First-principles data

Q: What does r2SCAN+U give for Cs4PbFeO6 in Amm2?
A: The maximum local moment m_max is 3.19 Bohr magnetons, the saturation magnetisation μ_0M_s is 0.00 T and the energy by which FM order is favored over the best competing order is -6 meV per magnetic atom.

Task: estimate the Boltzmann equation in r2SCAN result for Rb4KTlCd2Ga2Se8 in P21, monoclinic (temperature: 300).
Answer: directionally averaged lattice thermal conductivity κL at 300 K from the r2SCAN phonon BTE 0.27 W/m·K, lattice thermal conductivity along the least conductive direction at 300 K (BTE, r2SCAN) 0.22 W/m·K, lattice thermal conductivity anisotropy ratio κ_max/κ_min at 300 K (BTE, r2SCAN) 1.59, average phonon linewidth-to-frequency ratio at 300 K from the Boltzmann transport equation with r2SCAN 6.19 % and relative coherence contribution to the lattice thermal conductivity at 300 K (BTE, r2SCAN) 52.93 %

Task: estimate the r2SCAN result for Ti4RuOs3 in Im-3m, cubic.
Answer: E_f -0.81 eV/atom

Q: What does r2SCAN give for a (001) slab of germanium dibromide (GeBr2) in P42/mnm, tetragonal (remark: perhaps lowered by a distortion)?
A: The surface energy per unit area is 0.05 J/m^2.